{"formula": "the gas-phase ligand exchange Sc(Me-amd)3 + BH3 → ScH(Me-amd)2 + BH2N(C(CH3)(NCH3))(CH3)", "case": "Me-amd: N,N'-dimethylacetamidinate", "xc": "PBE0-D3(BJ)//ωB97X-D3(BJ)", "remark": "not checked against measurements", "heat of reaction ΔH at 298 K [kJ mol⁻¹]": 30.0}
{"formula": "abstraction reaction SnCl4 + SiCl3 → SnCl3 + SiCl4 in the gas phase", "xc": "PBE0-D3(BJ)//ωB97X-D3(BJ)", "heat of reaction ΔH at 298 K [kJ mol⁻¹]": -107.0}
{"formula": "bimolecular gas-phase exchange SiHCl3 + SnCl4 → SiCl4 + SnHCl3", "xc": "CCSD(T)//ωB97X-D3(BJ)", "remark": "not checked against measurements", "heat of reaction ΔH at 298 K [kJ mol⁻¹]": -13.8}
{"formula": "bimolecular gas-phase exchange InF3 + SiCl4 → InClF2 + SiCl3F", "xc": "CCSD(T)//ωB97X-D3(BJ)", "remark": "not checked against measurements", "heat of reaction ΔH at 298 K [kJ mol⁻¹]": -116.9}